r2SCAN's bands fitted to HSE06's (with spin-orbit coupling) run on Sn2TeSe [Pmc21], temperature: 900, bands: hse06, carriers: electrons, doping: 19 finished: HSE06+SOC band gap of the bands used = 0.70 eV